GaIn₂P₂As in P3m1 was studied in r²SCAN, where its theoretical direct band gap equals 0.403 eV. HgTl₂SiSe₄ in I4̄2m was studied in r2SCAN+rVV10, where its theoretical direct band gap equals 1.228 eV. ZnKSO₄F in C2/c was studied in evGW@r2SCAN, where its theoretical direct band gap equals 8.335 eV. Within DD-RSH-CAM, Cd₂SrO₃ in Immm is found to have a theoretical direct band gap of 2.962 eV. Within M06, TiGeO4 in I-4m2 (-2% biaxial strain in the (001) plane) is found to have a theoretical direct band gap of 4.843 eV. Within QSGW, ordered GeS₀.₅Se₁.₅ in Cm (ε_biax = -2.4% in the (001) plane) is found to have a theoretical direct band gap of 3.095 eV. zinc oxide in F4̄3m (-1.6% strain applied along the [110] axis) was studied in HSE06, where its theoretical direct band gap equals 2.353 eV, its energy relative to the unstrained structure equals 1.243 meV per atom and its tension-positive uniaxial stress equals -2.094 GPa. In experiments on unstrained ZnO (zinc blende, F-43m), the band gap is 3.27 eV. zinc-blende SrO in F-43m was studied in mBJ, where its theoretical direct band gap equals 5.892 eV. Experiment gives SrO (NaCl structure, Fm-3m) a smallest direct gap of 5.79 eV (2 K, at X).